Computed values

VSe<sub>5</sub> (Cmcm), isolated sheet, 1 layer by r2SCAN+rVV10 => near-E<sub>F</sub> spin polarization 36.58 %, largest local spin magnetic moment μ<sub>spin</sub> 1.288 μB
Hf<sub>15</sub>B<sub>3</sub>CN<sub>11</sub> (Cm) by r2SCAN+SOC => DOS near E<sub>F</sub> (about ±0.4 eV) 0.222 states/eV per atom
Sn<sub>2</sub>Pd<sub>4</sub>Mg (R-3m), Ni substituting for Pd (NiPd) (5-fold site), 1 in 16 by r2SCAN meta-GGA => unit-cell edge length a 4.449 Å, cell length c 21.83 Å, avg. dopant–NN distance (5 neighbors) 2.615 Å, ΔV<sub>atom</sub>/V<sub>atom</sub> -0.822 %
D019 GaMn<sub>3</sub>, Fe substituting for Ga (FeGa), 1 in 6 by DFT (PBEsol) (remark: not the ground state; doubtful: the cells may be in different spin or electronic states, so their differences needn't come from the stated change) => DOS near E<sub>F</sub> (about ±0.4 eV) 1.205 states/eV per atom, near-E<sub>F</sub> spin polarization 2.91 %, net magnetic moment of the simulation cell (spin only) 3.95 μB, largest local spin magnetic moment μ<sub>spin</sub> 1.819 μB
Mg4CuO5 (I4/m) by r2SCAN meta-GGA => DOS near E<sub>F</sub> (about ±0.4 eV) 0.178 states/eV per atom, near-E<sub>F</sub> spin polarization -95.74 %, largest local spin magnetic moment μ<sub>spin</sub> 0.633 μB
high-pressure δ-V<sub>2</sub>O<sub>5</sub> by vdW-DF (remark: doubtful: it includes the strain energy of another functional's geometry) => E<sub>f</sub> -2.55 eV per atom [experiment: V2O5 (Pmmn): formation enthalpy = -370.6 kcal/mol (298.15 K)]
Ni<sub>3</sub>PtCo<sub>4</sub> (Pmma), neutral Co monovacancy (VCo) (site 2 of 2), 32-atom cell, from the pure elements by DFT (PBEsol) => formation energy 1.47 eV
(010)-oriented MoW<sub>2</sub>Ta surface (Imm2), 11.2 Å film by vdW-DF3-opt1 => work function φ 4.89 eV
RuTiBa<sub>2</sub>O<sub>6</sub> (P4/mmm), N substituting for O (NO) (next to 2 Ru), 1 in 18 by r2SCAN meta-GGA => unit-cell edge length a 3.973 Å, cell length c 8.072 Å, avg. dopant–NN distance (2 neighbors) 1.813 Å, ΔV<sub>atom</sub>/V<sub>atom</sub> 0.143 %
AlZr<sub>5</sub>Sb<sub>3</sub> (P6<sub>3</sub>/mcm), neutral Sb on the Al site (SbAl), 36-atom cell, from the pure elements by DFT-LDA (remark: doubtful: it includes the strain energy of another functional's geometry) => formation energy -0.23 eV
ordered Mg<sub>0.5</sub>Zn<sub>0.5</sub>Sc<sub>2</sub>Ag (R-3m) by r2SCAN meta-GGA => DOS near E<sub>F</sub> (about ±0.4 eV) 0.876 states/eV per atom
ferroelectric NbLiO<sub>3</sub> (R3c), Pt substituting for Li (PtLi), 1 in 14 by optB86b-vdW => calculated max. energy gap near E<sub>F</sub> 1.057 eV, calculated energy of the lowest unoccupied state relative to the highest occupied state 0.000 eV [experiment: undoped NbLiO3 (R3c): optical gap = 3.85 eV (single crystal, congruent composition, absorption edge at 322 nm)]